Calculated properties

## amorphous InGaZnO₄ cooled from the melt at 3 K/ps, O atom (of a hydroxyl; neighbours In at 2.22 Å (which has 6 O), In at 2.25 Å (6 O), Zn at 2.32 Å (5 O); H at 0.976 Å; 0.98 Å from the defect) at interstitial H (charge +1; as a hydroxyl; nearest metals Zn at 2.3 Å, In at 2.7 Å, In at 2.7 Å, In at 2.8 Å and Zn at 3.0 Å)
LAK on r2SCAN geometries results
remark: such values missed their lab check; a learned potential made the glass
¹⁷O quadrupole coupling constant (C_Q): -5.90 MHz
quadrupolar asymmetry parameter ηQ: 0.23

## non-crystalline In–Ga–Zn oxide with [In]:[Ga]:[Zn] = 1:3:2, O atom (bonded to 2 Ga and 1 Zn; 3.42 Å from the defect) at an O vacancy (charge +2; the missing O was bonded to 1 In, 1 Ga and 1 Zn; nearest metals In at 2.2 Å, Ga at 2.5 Å, Zn at 2.7 Å, Zn at 3.0 Å and Ga at 3.8 Å)
r2SCAN meta-GGA results
remark: such values missed their lab check; a learned potential made the glass; includes a lasting rearrangement of the glass
¹⁷O quadrupole coupling constant (C_Q): 3.51 MHz
quadrupolar asymmetry parameter ηQ: 0.53

## amorphous indium-gallium oxide (1:5 In:Ga), O atom (bonded to 2 In and 2 Ga; 2.69 Å from the defect) at interstitial H (charge -1; as H on metal; nearest metals Ga at 1.7 Å, In at 2.3 Å, Ga at 2.5 Å, In at 2.8 Å and In at 3.1 Å)
LAK on r2SCAN geometries results
remark: such values missed their lab check; a learned potential made the glass; usually not the lowest form at this charge
¹⁷O quadrupole coupling constant (C_Q): 3.39 MHz

## non-crystalline In–Ga–Zn oxide with [In]:[Ga]:[Zn] = 2:2:1, O atom (bonded to 1 In and 3 Ga; to 1 In and 2 Ga without the defect; 3.47 Å from the defect) at interstitial H (charge -1; as a hydroxyl; nearest metals Zn at 2.5 Å, Ga at 2.5 Å, In at 2.7 Å, Ga at 2.8 Å and Ga at 2.8 Å)
LAK on r2SCAN geometries results
remark: such values missed their lab check; a learned potential made the glass; metals trap two of the electrons, and in HSE06 such forms are almost never as stable as charge +1
¹⁷O quadrupole coupling constant (C_Q): -2.12 MHz

## non-crystalline Ga₂O₃, O atom (bonded to 3 Ga at 1.86 to 1.95 Å), undefected host, quenched structure no. 3
HSE06 on r2SCAN geometries results
remark: such values missed their lab check; a learned potential made the glass
¹⁷O quadrupole coupling constant (C_Q): 5.08 MHz

## amorphous In-Zn oxide (In:Zn = 1:2), O atom (bonded to 3 In; to 3 In and 1 Zn without the defect; 3.93 Å from the defect) at an O vacancy holding one H (charge +1; as H on metal; the missing O was bonded to 4 In; nearest metals In at 1.9 Å, In at 2.2 Å, In at 2.5 Å, Zn at 2.9 Å and In at 2.9 Å)
LAK on r2SCAN geometries results
remark: such values missed their lab check; a learned potential made the glass
¹⁷O quadrupole coupling constant (C_Q): 2.61 MHz

## non-crystalline In–Ga–Zn oxide with [In]:[Ga]:[Zn] = 4:1:1, O atom (bonded to 4 In; 2.71 Å from the defect) at an O vacancy (charge +2; the missing O was bonded to 3 In and 1 Ga; nearest metals In at 2.2 Å, In at 2.3 Å, In at 2.4 Å, Ga at 2.4 Å and In at 3.1 Å)
LAK on r2SCAN geometries results
remark: such values missed their lab check; a learned potential made the glass
¹⁷O quadrupole coupling constant (C_Q): 3.29 MHz

## amorphous indium-gallium oxide (1:2 In:Ga), O atom (bonded to 2 In and 2 Ga at 1.96 to 2.26 Å), undefected host, quenched structure no. 1
r2SCAN meta-GGA results
remark: such values missed their lab check; a learned potential made the glass
¹⁷O quadrupole coupling constant (C_Q): 1.18 MHz
quadrupolar asymmetry parameter ηQ: 0.65

## amorphous indium-zinc oxide (1:1 In:Zn), O atom (bonded to 1 In and 3 Zn; 3.27 Å from the defect) at an O vacancy holding one H (charge +1; as H on metal; the missing O was bonded to 4 In; nearest metals In at 2.1 Å, In at 2.2 Å, In at 2.2 Å, In at 2.4 Å and Zn at 3.5 Å)
r2SCAN meta-GGA results
remark: such values missed their lab check; a learned potential made the glass
¹⁷O quadrupole coupling constant (C_Q): -3.86 MHz
quadrupolar asymmetry parameter ηQ: 0.86

## amorphous Ga-Zn oxide (Ga:Zn = 5:1), O atom (bonded to 2 Ga and 1 Zn at 1.80 to 2.11 Å), defect-free, quenched sample 2
HSE06 on r2SCAN geometries results
remark: such values missed their lab check; a learned potential made the glass
¹⁷O quadrupole coupling constant (C_Q): -4.42 MHz

## amorphous In-Ga-Zn oxide (In:Ga:Zn = 2:1:1), O atom (bonded to 2 In, 1 Ga and 1 Zn; 2.68 Å from the defect) at interstitial H (charge -1; as H on metal; nearest metals Ga at 1.8 Å, In at 2.1 Å, Zn at 2.6 Å, Zn at 2.7 Å and In at 3.0 Å)
HSE06 on r2SCAN geometries results
remark: such values missed their lab check; a learned potential made the glass; usually not the lowest form at this charge
¹⁷O quadrupole coupling constant (C_Q): 3.65 MHz

## non-crystalline In–Ga–Zn oxide with [In]:[Ga]:[Zn] = 2:1:3, O atom (of a hydroxyl; neighbours Ga at 1.90 Å (which has 4 O), In at 2.61 Å (6 O); H at 0.984 Å; 0.98 Å from the defect) at interstitial H (charge +1; as a hydroxyl; nearest metals Ga at 2.4 Å, In at 2.6 Å, In at 2.7 Å, In at 2.8 Å and In at 3.1 Å)
r2SCAN meta-GGA results
remark: such values missed their lab check; a learned potential made the glass; the sign means little, as η is near 1
¹⁷O quadrupole coupling constant (C_Q): 5.60 MHz
quadrupolar asymmetry parameter ηQ: 0.98

## non-crystalline In–Ga–Zn oxide with [In]:[Ga]:[Zn] = 1:1:4, O atom (bonded to 1 In, 1 Ga and 1 Zn; 3.66 Å from the defect) at an O vacancy holding two H (charge +2; as one H on metal and a hydroxyl; the missing O was bonded to 2 Ga and 1 Zn; nearest metals Ga at 1.8 Å, Zn at 1.9 Å, Ga at 2.0 Å, Ga at 3.2 Å and Ga at 3.4 Å)
LAK on r2SCAN geometries results
remark: such values missed their lab check; a learned potential made the glass
¹⁷O quadrupole coupling constant (C_Q): -4.16 MHz

## amorphous indium-gallium oxide (1:1 In:Ga), O atom (bonded to 2 In and 2 Ga at 1.85 to 2.36 Å), undefected host, quenched structure no. 1
r2SCAN with semicore states results
remark: such values missed their lab check; a learned potential made the glass
¹⁷O quadrupole coupling constant (C_Q): 2.82 MHz

## amorphous indium-zinc oxide (1:3 In:Zn), O atom (bonded to 2 In and 2 Zn; 2.91 Å from the defect) at an O vacancy holding one H (charge +1; as H on metal; the missing O was bonded to 2 In and 2 Zn; nearest metals Zn at 1.8 Å, Zn at 2.3 Å, In at 2.5 Å, In at 2.6 Å and Zn at 2.8 Å)
LAK on r2SCAN geometries results
remark: such values missed their lab check; a learned potential made the glass
¹⁷O quadrupole coupling constant (C_Q): -3.40 MHz

## non-crystalline In–Ga–Zn oxide with [In]:[Ga]:[Zn] = 10:1:1, O atom (bonded to 4 In; 3.53 Å from the defect) at interstitial H (charge +1; as a hydroxyl; nearest metals In at 2.5 Å, In at 2.6 Å, In at 2.8 Å, In at 2.9 Å and In at 2.9 Å)
HSE06 on r2SCAN geometries results
remark: such values missed their lab check; a learned potential made the glass; the structure isn't a minimum in HSE06; includes a lasting rearrangement of the glass; the sign means little, as η is near 1
¹⁷O quadrupole coupling constant (C_Q): -2.52 MHz

## non-crystalline In–Ga–Zn oxide with [In]:[Ga]:[Zn] = 1:2:1, O atom (bonded to 2 Ga and 1 Zn; 2.57 Å from the defect) at interstitial H (charge +1; as a hydroxyl; nearest metals Zn at 2.4 Å, In at 2.6 Å, In at 2.6 Å, Ga at 2.9 Å and Ga at 3.0 Å)
HSE06 on r2SCAN geometries results
remark: such values missed their lab check; a learned potential made the glass
¹⁷O quadrupole coupling constant (C_Q): 5.13 MHz

## amorphous Ga-Zn oxide (Ga:Zn = 1:5), O atom (bonded to 4 Zn at 1.95 to 2.03 Å), defect-free, quenched sample 2
LAK on r2SCAN geometries results
remark: such values missed their lab check; a learned potential made the glass; the sign means little, as η is near 1
¹⁷O quadrupole coupling constant (C_Q): -2.14 MHz

## amorphous In2O3, O atom (bonded to 4 In; 3.15 Å from the defect) at an O vacancy (charge +2; the missing O was bonded to 3 In; nearest metals In at 2.1 Å, In at 2.5 Å, In at 3.3 Å, In at 3.4 Å and In at 3.5 Å)
r2SCAN meta-GGA results
remark: such values missed their lab check; a learned potential made the glass; includes a lasting rearrangement of the glass
¹⁷O quadrupole coupling constant (C_Q): 3.00 MHz
quadrupolar asymmetry parameter ηQ: 0.58

## non-crystalline In–Ga–Zn oxide with [In]:[Ga]:[Zn] = 1:4:1, O atom (bonded to 2 Ga and 1 Zn; 2.88 Å from the defect) at an O vacancy holding one H (charge -1; as H on metal; the missing O was bonded to 3 Ga; nearest metals Ga at 1.8 Å, Ga at 2.0 Å, Ga at 2.3 Å, In at 2.8 Å and Ga at 2.9 Å)
LAK on r2SCAN geometries results
remark: such values missed their lab check; a learned potential made the glass; metals trap two of the electrons, and in HSE06 such forms are almost never as stable as charge +1; includes a lasting rearrangement of the glass
¹⁷O quadrupole coupling constant (C_Q): 5.14 MHz

## non-crystalline In–Ga–Zn oxide with [In]:[Ga]:[Zn] = 4:2:3, O atom (bonded to 3 In at 2.07 to 2.17 Å), undefected host, quenched structure no. 5
r2SCAN with semicore states results
remark: such values missed their lab check; a learned potential made the glass
¹⁷O quadrupole coupling constant (C_Q): 4.43 MHz

## amorphous indium-gallium oxide (3:1 In:Ga), O atom (bonded to 3 In at 2.14 to 2.18 Å), undefected host, quenched structure no. 4
HSE06 on r2SCAN geometries results
remark: such values missed their lab check; a learned potential made the glass
¹⁷O quadrupole coupling constant (C_Q): 5.18 MHz

## amorphous indium-zinc oxide (2:1 In:Zn), O atom (bonded to 3 In; 2.88 Å from the defect) at interstitial H (charge +1; as a hydroxyl; nearest metals In at 2.4 Å, In at 2.7 Å, In at 2.8 Å, In at 2.9 Å and In at 3.3 Å)
LAK on r2SCAN geometries results
remark: such values missed their lab check; a learned potential made the glass
¹⁷O quadrupole coupling constant (C_Q): 3.72 MHz